* Ta5As2P3 (P-6m2), S substituting for P (site 2 of 2), 1 in 9: r²SCAN+SOC electronic DOS in a window of about ±0.4 eV centered on the Fermi energy 0.176 states/eV per atom
* Ni8Si (I4/mmm), neutral Ni vacancy (next to 11 Ni and 1 Si), 27-atom cell: r2SCAN electronic DOS in a window of about ±0.4 eV centered on the Fermi energy 1.000 states/eV per atom, spin polarisation of the electronic states near the Fermi level -56.37 %, net magnetic moment of the simulation cell (spin only) 11.14 μ_B, largest atomic spin magnetic moment 0.584 μ_B
* InZnLa (No. 186), Sn_In defect, 1 out of 8: r2SCAN electronic DOS in a window of about ±0.4 eV centered on the Fermi energy 0.389 states/eV per atom
* Al9Ni2 (No. 14), Al_Ni^0 defect, supercell size: 44 atoms: PBEsol electronic DOS in a window of about ±0.4 eV centered on the Fermi energy 0.346 states/eV per atom
* Sn2Au (No. 15), Bi_Sn defect, 1 out of 16: TM electronic DOS in a window of about ±0.4 eV centered on the Fermi energy 0.448 states/eV per atom
* In2AgMnSe4 (No. 121), V_In^0 defect, supercell size: 32 atoms: r2SCAN electronic DOS in a window of about ±0.4 eV centered on the Fermi energy 0.138 states/eV per atom, spin polarisation of the electronic states near the Fermi level -22.72 %, net magnetic moment of the simulation cell (spin only) 19.48 μ_B, largest atomic spin magnetic moment 4.407 μ_B
* Y5SnTe4 (I4/m): LDA electronic DOS in a window of about ±0.4 eV centered on the Fermi energy 0.479 states/eV per atom
* VSi2 (I4/mmm), neutral V-on-Si antisite, 27-atom cell: HSE06 electronic DOS in a window of about ±0.4 eV centered on the Fermi energy 0.344 states/eV per atom
* Nb4Mo5 (I4/mmm), Hf substituting for Nb, 1 in 12: r2SCAN electronic DOS in a window of about ±0.4 eV centered on the Fermi energy 0.615 states/eV per atom
* In3Ni2 (No. 164), Mg_Ni defect, 1 out of 12: r2SCAN electronic DOS in a window of about ±0.4 eV centered on the Fermi energy 0.312 states/eV per atom
* GaB5P6 (No. 156): GFN1-xTB (tight binding) electronic DOS in a window of about ±0.4 eV centered on the Fermi energy 0.061 states/eV per atom
* Al2PAs (No. 123): vdW-DF3-opt2 electronic DOS in a window of about ±0.4 eV centered on the Fermi energy 0.354 states/eV per atom
* In8CoCa2 (No. 123), V_Ca^0 defect, supercell size: 33 atoms: LDA electronic DOS in a window of about ±0.4 eV centered on the Fermi energy 0.520 states/eV per atom
* Co2Ni2Ge3Si5 (Cm), Fe substituting for Co (next to 4 Ge and 4 Si), 16.7% Fe: PBEsol electronic DOS in a window of about ±0.4 eV centered on the Fermi energy 0.281 states/eV per atom
* B2 nickel monoaluminide (No. 221), Hf_Ni defect, 1 out of 16: r2SCAN electronic DOS in a window of about ±0.4 eV centered on the Fermi energy 0.520 states/eV per atom
* Y8Ge5Te (No. 82), Bi_Ge defect (site 1 of 2), 1 out of 10: HSE06 electronic DOS in a window of about ±0.4 eV centered on the Fermi energy 0.654 states/eV per atom
* MoTa3As4P4 (No. 8), Nb_Ta defect (next to 5 As, 3 P and 3 Ta), 1 out of 9: r²SCAN+SOC electronic DOS in a window of about ±0.4 eV centered on the Fermi energy 0.280 states/eV per atom
* SrNi4O8 (R-3m): PBEsol (remark: doubtful: the cell's symmetry or starting geometry may have kept it from a lower structure) electronic DOS in a window of about ±0.4 eV centered on the Fermi energy 0.647 states/eV per atom, largest atomic spin magnetic moment 0.993 μ_B
* Ni6Pd2CoFe3 (No. 6): r2SCAN electronic DOS in a window of about ±0.4 eV centered on the Fermi energy 0.564 states/eV per atom, spin polarisation of the electronic states near the Fermi level -50.23 %, largest atomic spin magnetic moment 3.285 μ_B
* TiHfAs (No. 139): HSE06 electronic DOS in a window of about ±0.4 eV centered on the Fermi energy 0.406 states/eV per atom
* GaRuMg2 (No. 194), Co_Ru defect, 1 out of 8: PBEsol electronic DOS in a window of about ±0.4 eV centered on the Fermi energy 0.557 states/eV per atom
* TaHf4Se10 (No. 2), Ti_Hf defect (site 1 of 2), 1 out of 8: optB86b-vdW electronic DOS in a window of about ±0.4 eV centered on the Fermi energy 0.324 states/eV per atom
* Ga5HfSc2 (No. 107), Ga_Hf^0 defect, supercell size: 64 atoms: PBEsol electronic DOS in a window of about ±0.4 eV centered on the Fermi energy 0.475 states/eV per atom
* MoRu2 (P3m1), Mn substituting for Mo (site 2 of 4), 8.33% Mn: r2SCAN electronic DOS in a window of about ±0.4 eV centered on the Fermi energy 0.877 states/eV per atom
* Ga8RhSc2 (No. 65), Y_Sc defect, 1 out of 6: BEEF-vdW electronic DOS in a window of about ±0.4 eV centered on the Fermi energy 0.335 states/eV per atom
* CuCo4Ti (No. 216), Ti_Cu^0 defect, supercell size: 24 atoms: r2SCAN (remark: doubtful) electronic DOS in a window of about ±0.4 eV centered on the Fermi energy 0.883 states/eV per atom, spin polarisation of the electronic states near the Fermi level -44.02 %, net magnetic moment of the simulation cell (spin only) 21.15 μ_B, largest atomic spin magnetic moment 1.745 μ_B
* InCaN (No. 129): PBEsol electronic DOS in a window of about ±0.4 eV centered on the Fermi energy 0.111 states/eV per atom
* Pt6VTi (No. 123): PBEsol electronic DOS in a window of about ±0.4 eV centered on the Fermi energy 0.858 states/eV per atom, spin polarisation of the electronic states near the Fermi level 54.39 %, largest atomic spin magnetic moment 1.415 μ_B
* Ga2TaSr3O9 (No. 164), Si_Ga defect, 1 out of 4: r2SCAN electronic DOS in a window of about ±0.4 eV centered on the Fermi energy 0.318 states/eV per atom
* VWO4 (No. 109), N_O defect (next to 2 V and 1 W), with 12.5% nitrogen: PBEsol electronic DOS in a window of about ±0.4 eV centered on the Fermi energy 0.395 states/eV per atom
* B8 aluminium phosphide, Te_P defect, 1 out of 18: vdW-DF-C09 electronic DOS in a window of about ±0.4 eV centered on the Fermi energy 0.103 states/eV per atom
* Zr6MnSi2 (P-62m), Bi substituting for Si, 16.7% Bi: v2-sregTM electronic DOS in a window of about ±0.4 eV centered on the Fermi energy 1.043 states/eV per atom